Computed values

According to r²SCAN+rVV10, a proton sitting on O at the 180° domain wall parallel to (010) in the polar orthorhombic Pca2₁ phase of HfO2 (tetragonal mode preserved across the wall, polar layers in registry, charge state +1, defect at (0.25, 0.25, 0.25) in the nonpolar parent cell, 4-fold coordinated O site, one defect per 53 Å² of wall, wall motion with O remaining inside its cation tetrahedron) (remark: not checked against measurements) has an energy barrier for moving the defect-free domain wall over the same wall area of 0.264 eV.
At the PBEsol ΔSCF on HSE06 geometries level, an In atom (bonded to 4 As at 2.62 Å; 8.1 Å into the In0.5Ga0.5As from the interface) in a stack of pseudomorphic In0.5Ga0.5As layer on an InP(001) substrate (remark: atoms' shifts narrowly missed their lab check; one small model of the interface; the alloy is an ordered stand-in) shows an In 3d core-level shift with respect to the mean binding energy in the In0.5Ga0.5As interior of -0.01 eV, an initial-state contribution to the In 3d core-level shift relative to the mean line inside the In0.5Ga0.5As of -0.01 eV and an In 3d binding-energy shift due to final-state effects (reference: average line inside the In0.5Ga0.5As) of 0.00 eV.